Simulation summary

crystal & space group & system & method & remark & result \\
\hline
triclinic PbCd$_{2}$Te$_{3}$ & P1, triclinic & point defect V$_{\mathrm{Pb}}^{0}$ (site 2 of 2), 36-atom supercell, elemental reference states & DFT-LDA & doubtful: it includes the strain energy of another functional's geometry & formation enthalpy 2.46 eV \\
YbZnPb & - & film, in (10$\bar{1}$0) orientation,, ≈8 Å thick, Zn → Hg substitution at the outermost Zn sites & r²SCAN & doubtful & DOS within ~0.2 eV of E$_{F}$ 0.492 states/eV per atom \\
VCu7Ru & Imm2 & - & r²SCAN & - & average distance from Cu to its 12 nearest neighbors 2.576 Å \\
monoclinic WB & C2/c, monoclinic & point defect Pt$_{\mathrm{W}}$, 1 of 14 replaced & vdW-DF-cx & doubtful: it includes the strain energy of another functional's geometry & energy of substitution 1.87 eV \\